First-principles data

Formula & Space group & Case & Method & Remark & Result \\
\hline
CaNiPN (100) surface & P4/nmm, tetragonal & film thickness 9.0 Å & r²SCAN+rVV10 & - & density of states within about 0.2 eV of the Fermi level 0.428 states/eV per atom \\
SrPdSn$_{3}$ & I4mm, tetragonal & substitutional Ca on the Sr site, 1 out of 5 & r2SCAN & - & lattice constant a 4.801 Å; lattice constant c 11.37 Å; mean distance from the doped site to its 17 nearest neighbours 3.698 Å; change in volume per atom -0.554 % \\
Y3AsS2 & P-3m1 & (10-10) surface, 6.8 Å film & SOGGA & doubtful: it includes the strain energy of another functional's geometry & surface energy 1.4 J/m² \\
Ni$_{2}$Cu$_{13}$ & P$\bar{1}$, triclinic & neutral C interstitial defect, supercell size: 30 atoms, chemical potential limit: Cu-rich & r2SCAN & - & defect formation energy 2.2 eV \\